DFT results

With r2SCAN+SOC, we obtain for Ca3Pd2Ag in P4/mmm a density of states within about 0.4 eV of the Fermi energy of 0.383 states/eV per atom. Calculations on MnFe₂Pt₂Ni₅ in C2/m with DFT-PBEsol yield a density of states within about 0.4 eV of the Fermi energy of 0.987 states/eV per atom, a spin polarization near E_F of -27.74 % and a largest local magnetic moment (spin contribution) of 3.222 Bohr magnetons. Calculations on Mg substituting for Sn in Cu3Sn in P63/mmc (1 in 6) with DFT-PBEsol yield a density of states within about 0.4 eV of the Fermi energy of 0.290 states/eV per atom. Calculations on the point defect La_Os× in LaOs₂B₂ in Fddd (30-atom cell) with DFT-HSE06 yield a density of states within about 0.4 eV of the Fermi energy of 0.212 states/eV per atom. Calculations on a neutral Hf interstitial in HfRe3S4Te4 in R3m (24-atom cell) with DFT-HSE06 yield a density of states within about 0.4 eV of the Fermi energy of 0.218 states/eV per atom. Calculations on Mo₂Sn₃Te₁₀ in C2/m with BLYP yield a density of states within about 0.4 eV of the Fermi energy of 0.584 states/eV per atom. With DFT-PBEsol, we obtain for the point defect Co_Pt in Ba₆PtNi in P3̄1c (1 in 4) a density of states within about 0.4 eV of the Fermi energy of 0.891 states/eV per atom. With optB88-vdW, we obtain for In substituting for Ge in Ni5GeSi in P4/mmm (1 in 4) a density of states within about 0.4 eV of the Fermi energy of 0.583 states/eV per atom. Calculations on the point defect V_Cu× (5-fold site) in Ca₂Cu₃NiAs₄ in P4̄m2 (30-atom cell) with DFT-r2SCAN yield a density of states within about 0.4 eV of the Fermi energy of 0.412 states/eV per atom. With DFT-r2SCAN, we obtain for NbMoSi₂C₄ in P3m1 a density of states within about 0.4 eV of the Fermi energy of 0.443 states/eV per atom. Calculations on the point defect Hᵢ× in ZrNb₂MoS₈ in Imm2 (24-atom cell) with optB88-vdW yield a density of states within about 0.4 eV of the Fermi energy of 0.550 states/eV per atom. With HSE12s, we obtain for the point defect Ga_Nb in NbS in P3m1 (1 in 18) a density of states within about 0.4 eV of the Fermi energy of 0.512 states/eV per atom. With BEEF-vdW, we obtain for Ba₄ZrTaRu₂O₁₂ in R3̄m a density of states within about 0.4 eV of the Fermi energy of 0.274 states/eV per atom, a spin polarization near E_F of -81.88 % and a largest local magnetic moment (spin contribution) of 1.066 Bohr magnetons. With DFT-r2SCAN, we obtain for Ta substituting for Nb in Zr3NbTe8 in R-3m (1 in 4) a density of states within about 0.4 eV of the Fermi energy of 0.411 states/eV per atom. With MS2, we obtain for Mg₄NiPtS₈ in C2/m a density of states within about 0.4 eV of the Fermi energy of 0.282 states/eV per atom. With vdW-DF2, we obtain for the point defect V_Ga× (6-fold site) in YPtGa₄ in P2₁/m (24-atom cell) a density of states within about 0.4 eV of the Fermi energy of 0.330 states/eV per atom. Calculations on the point defect Hf_Zr (8-fold site) in ZrNiCuAl in P6̄m2 (1 in 8) with BEEF-vdW yield a density of states within about 0.4 eV of the Fermi energy of 0.599 states/eV per atom. With r2SCAN-L, we obtain for the point defect Co_Mo in β-MoB₂ (1 in 8) a density of states within about 0.4 eV of the Fermi energy of 0.352 states/eV per atom, a spin polarization near E_F of -0.28 %, a cell spin magnetic moment of 2.028 Bohr magnetons and a largest local magnetic moment (spin contribution) of 1.292 Bohr magnetons. Calculations on Hf₅NbRu₆ in Immm with DFT-HSE06 yield a density of states within about 0.4 eV of the Fermi energy of 0.317 states/eV per atom. Calculations on W₇MoN₈ in P2 with r2SCAN+SOC yield a density of states within about 0.4 eV of the Fermi energy of 0.514 states/eV per atom. Calculations on the point defect Ti_Ta× in Ti₃TaWC₅ in R3m (40-atom cell) with DFT-PBEsol yield a density of states within about 0.4 eV of the Fermi energy of 0.297 states/eV per atom. Calculations on the point defect Pt_S× (site 5 of 8) in PtTiNb₂S₈ in P3m1 (36-atom cell) with r2SCAN+D3(BJ)-ATM+SOC yield a density of states within about 0.4 eV of the Fermi energy of 0.389 states/eV per atom. Calculations on the point defect Si_Al in YPt₄Ga₂Al in R3̄m (1 in 4) with DFT-PBEsol yield a density of states within about 0.4 eV of the Fermi energy of 0.298 states/eV per atom. Calculations on the point defect Co_Fe× in Mg₂FeCo₃ in R3̄m (24-atom cell) with rev-vdW-DF2 yield a density of states within about 0.4 eV of the Fermi energy of 1.116 states/eV per atom, a spin polarization near E_F of -50.84 %, a cell spin magnetic moment of 23.98 Bohr magnetons and a largest local magnetic moment (spin contribution) of 2.363 Bohr magnetons.